DFT results

compound, symmetry, system, method, result
Ti2AlC, "P6_3/mmc, hexagonal", C-site Ni (Ni(C)), r2SCAN, Ni magnetic moment 0 μB; defect relaxation volume 4.0 Å3; d_min(Ni-Al) 2.21 Å; d_min(Ni-Ti) 2.67 Å
HfB2, P6/mmm, Ni migration by the interstitial mechanism, r2SCAN, local magnetic moment on Ni in the most stable configuration 0 μB; ΔV_rel (ground state) 20.9 Å3; closest Ni-B contact in the lowest-energy structure 1.93 Å